Computed values

According to MACE-MPA-0 (machine-learned potential), ScAlO3 (R32) has an energy difference ΔE with respect to the R3 phase of 2.97 meV per atom.
At the PBEsol level, InMnBr<sub>3</sub> (R3m, rhombohedral) (remark: not the ground state) shows a bulk elastic modulus of 28 GPa.